Simulation summary

Ca2GaSiI (R3m) / r²SCAN+rVV10 / density ρ 3.90 g/cm^3 / E_coh 3.70 eV per atom / N(EF) 0.048 per eV per atom
TlAl2AsSe6 (P1, triclinic) / r²SCAN+rVV10 / density ρ 5.01 g/cm^3 / energy above the convex hull of competing phases 45 meV per atom / E_coh 3.50 eV per atom
BaAc2Te4 (I-42d, tetragonal) / r²SCAN+rVV10 / density ρ 7.16 g/cm^3 / energy above the convex hull of competing phases -34 meV per atom / E_coh 4.86 eV per atom
La3InB (Pm-3m, cubic) / r²SCAN+rVV10 / density ρ 5.98 g/cm^3 / energy above the convex hull of competing phases 215 meV per atom / E_coh 4.59 eV per atom / N(EF) 1.03 per eV per atom